Simulation summary

At the DFT (r2SCAN) level, the (110) surface plane of Ti2CoPd intermetallic [P4/mmm] (4.0-Å-thick slab) (remark: doubtful) shows a vacuum work function of 4.08 eV.
At the r2SCAN+D3(BJ) level, a sheet of hafnium niobium telluride Hf2NbTe2 [I4/mmm] (thickness of 2 layers) shows a calculated band gap E_g of 0.00 eV.
At the hybrid DFT (HSE06) level, ordered Ga0.75Al0.25N (11-20) [R3m] (4.7-Å-thick slab) shows an IP of 6.10 eV.
At the DFT (PBEsol) level, the (100) surface of BaSrZnP2 [Cmc21] (8.5 Å film) shows a surface energy of 0.86 J m⁻².
According to HISS, the (110) surface plane of Ti13Ni2 intermetallic [P-1] (8.3-Å-thick slab) has a vacuum work function of 3.57 eV.
According to vdW-DF-C09, a sheet of Cd1 Se1 Sn1 Te1 [R3m] (thickness of 2 layers) has a density of states within about 0.2 eV of the Fermi energy of 0.136 states/eV per atom.
According to DFT (r2SCAN), the (10-10) surface plane of Zr3PtPd2Al3 intermetallic [P-62m] (17.9-Å-thick slab) has a vacuum work function of 3.59 eV.
According to vdW-DF2, Br at the Se position (site 2 of 5) in Al1 Ga7 Se5 Te3 [P3m1] (1/15 substitution) (remark: doubtful) has a net spin magnetic moment per cell of 0.468 Bohr magnetons and a max. atomic spin moment m_s of 0.020 Bohr magnetons.